SrCaAgN (space group Cmcm) by SevenNet-l3i5 (machine-learned potential) → lowest zone-centre optic mode frequency (negative when imaginary) 46.72 1/cm
Bi2 S4 Sb1 (space group No. 74) by LDA (remark: doubtful: it relaxed to a cell whose proportions differ from the given one's by over 8%) → average volume per atom 25.4 Å^3/atom